DFT results

(2×1)-reconstructed Si(100) surface with each dimer atom capped by one H, surface Si atom (bonded to H and 3 Si; 1.4 Å below the adsorbate-free surface's top heavy atom) beside intact adsorbed MoOCl4, 0.85 nm⁻² coverage by r2SCAN ΔSCF on r2SCAN+rVV10 geometries (remark: its lab check passed, but had no case like this; partly dissociated, with a bond stretched by over 18%; at best metastable, as a reacted form is lower; a bond of the surface opens) -> binding energy Eb of the silicon 2p3/2 level with respect to the vacuum level of the surface without adsorbates (calibrated to one measured line) 104.00 eV, Si 2p3/2 core-level shift with respect to the substrate line 0.15 eV, initial-state contribution to the substrate-referenced silicon 2p3/2 binding-energy shift -0.03 eV, Si 2p3/2 XPS shift due to final-state effects, measured from the substrate's own peak 0.18 eV
(100)-oriented Si0.5Ge0.5 with a bare surface (tilted dimers, p(2×2) superstructure), surface Si atom (bonded to Si and 2 Ge, and to As of the adsorbate; 0.4 Å below the adsorbate-free surface's top heavy atom) beside reacted AsH3 (split into AsH2 (on Si) and H (on Si)), 0.82 nm⁻² coverage by HSE06 ΔSCF on r2SCAN+rVV10 geometries (remark: its lab check passed, but had no case like this; one random arrangement of the alloy; other products may be lower) -> binding energy Eb of the silicon 2p3/2 level with respect to the vacuum level of the surface without adsorbates (calibrated to one measured line) 104.11 eV, Si 2p3/2 core-level shift with respect to the substrate line -0.11 eV
bare monoclinic-phase ZrO2 (001) substrate, Si atom (in C3H9Si; bonded to 3 C, and to O of the surface) of reacted SiMe3Cl (split into C3H9Si (on O) and Cl (on Zr)), 0.93 nm⁻² coverage by PBEsol ΔSCF on r2SCAN+rVV10 geometries (remark: its lab check passed, but had no case like this; the surface is metastable, as it has a lower form; other products may be lower) -> binding energy Eb of the silicon 2p3/2 level with respect to the vacuum level of the surface without adsorbates (calibrated to one measured line) 105.99 eV
bare (001) surface of C54-TiSi2, surface Si atom (bonded to 2 Si and 3 Ti, and to O and C of the adsorbate; level with the adsorbate-free surface's top heavy atom; one of 2 alike) beside intact adsorbed Mo(CO)6, 0.64 nm⁻² coverage by RPBE ΔSCF on r2SCAN+rVV10 geometries (remark: its lab check passed, but had no case like this; the thin slab distorts; the surface is metastable, as it has a lower form; at best metastable, as a reacted form is lower) -> Si 2p3/2 core-level binding energy relative to EF (calibrated against one experimental peak) 100.22 eV, Si 2p3/2 core-level shift with respect to the substrate line 1.14 eV
(101) surface of α-cristobalite SiO2 with a single-silanol density of 4.9 nm⁻², surface Si atom (bonded to 3 O, and to F of the adsorbate; 0.8 Å below the adsorbate-free surface's top heavy atom) beside adsorbed atomic F, 0.61 nm⁻² coverage by r2SCAN ΔSCF on r2SCAN+rVV10 geometries (remark: its lab check passed, but had no case like this; at best metastable, as a reacted form is lower; a bond of the surface opens) -> binding energy Eb of the silicon 2p3/2 level with respect to the vacuum level of the surface without adsorbates (calibrated to one measured line) 109.13 eV, Si 2p3/2 core-level shift with respect to the substrate line 0.48 eV, initial-state contribution to the substrate-referenced silicon 2p3/2 binding-energy shift 0.29 eV, Si 2p3/2 XPS shift due to final-state effects, measured from the substrate's own peak 0.19 eV
hydroxyl-terminated wurtzite ZnO(0001) with bridging OH at a surface density of 5.6 nm⁻², Si atom (in H8NSi3; bonded to 4 H and N) of reacted trisilylamine (split into H8NSi3 (on O and Zn) and H (on Zn)), 0.92 nm⁻² coverage by PBEsol ΔSCF on r2SCAN+rVV10 geometries (remark: its lab check passed, but had no case like this; the slab has an unscreened polarization field; the slab's own field lowers the top's lines by roughly 0.2 eV against the substrate's; other products may be lower) -> binding energy Eb of the silicon 2p3/2 level with respect to the vacuum level of the surface without adsorbates (calibrated to one measured line) 103.98 eV